AgGa6 (P4/mmm), Sn substituting for Ga (12-fold site), 1 in 24 by r2SCAN+SOC → density of states within about 0.4 eV of the Fermi energy 0.351 states/eV per atom
TaVW4Mo2 (P-4m2) by HSE → density of states within about 0.4 eV of the Fermi energy 0.364 states/eV per atom
La3Pd2Ag (R-3c, rhombohedral), neutral La monovacancy, 24-atom supercell by HSE → density of states within about 0.4 eV of the Fermi energy 0.703 states/eV per atom
PtIn2 (Fm-3m) by MS0 → density of states within about 0.4 eV of the Fermi energy 0.372 states/eV per atom
ordered HfAs0.5P0.5 (P63/mmc, hexagonal), neutral As monovacancy, 32-atom supercell by r²SCAN → density of states within about 0.4 eV of the Fermi energy 0.318 states/eV per atom
BaPtGaSn2 (I4mm, tetragonal), Sb substitutional on Sn, 25% Sb doping by GGA-PBEsol → density of states within about 0.4 eV of the Fermi energy 0.341 states/eV per atom
Ti3Pd5 (P4/mmm, tetragonal), Pb substitutional on Ti (next to 10 Pd and 4 Ti), sublattice concentration 1/12 by r²SCAN → density of states within about 0.4 eV of the Fermi energy 0.732 states/eV per atom
HfTi5N5 (C2/m, monoclinic), W substitutional on Hf, sublattice concentration 1/4 by HSE → density of states within about 0.4 eV of the Fermi energy 0.359 states/eV per atom
Pt4SSe6Te (P1), Sb substituting for S, 1 in 4 by optB88-vdW → density of states within about 0.4 eV of the Fermi energy 0.255 states/eV per atom
Pt6AuGa (P4/mmm, tetragonal), neutral Ga monovacancy, 32-atom supercell by r2SCAN+SOC → density of states within about 0.4 eV of the Fermi energy 0.847 states/eV per atom
Cu2NiZnTe4 (I-42m, tetragonal) by MS0 → density of states within about 0.4 eV of the Fermi energy 0.669 states/eV per atom
HfCu3 (Pmmn, orthorhombic) by GGA-PBEsol → density of states within about 0.4 eV of the Fermi energy 0.459 states/eV per atom
In2Se (P63/mmc, hexagonal), neutral Se monovacancy, 24-atom supercell by HSE → density of states within about 0.4 eV of the Fermi energy 0.289 states/eV per atom
Ba2S (P4/nmm, tetragonal), P substitutional on S, sublattice concentration 1/8 by GGA-PBEsol → density of states within about 0.4 eV of the Fermi energy 0.810 states/eV per atom
hexagonal GaTe (P63/mmc), In substituting for Ga, 1 in 16 by rVV10 → density of states within about 0.4 eV of the Fermi energy 0.044 states/eV per atom
SnHfNb2S8 (P2/m, monoclinic) by MS-B86bl → density of states within about 0.4 eV of the Fermi energy 0.415 states/eV per atom